Task: estimate the DFT-PBEsol result for a neutral aluminum antisite on the ruthenium site in AlCoRu [F-43m, cubic] (24-site supercell).
Answer: avg. 1NN radial relaxation around the defect (+ outward, − inward) 0.064 Å and largest atomic shift in the host crystal 0.110 Å

Task: estimate the DFT (r2SCAN) result for a neutral iridium antisite on the yttrium site (5-fold site) in Ir3Y5 [Cc, monoclinic] (32-site supercell).
Answer: avg. 1NN radial relaxation around the defect (+ outward, − inward) 0.152 Å and largest atomic shift in the host crystal 0.629 Å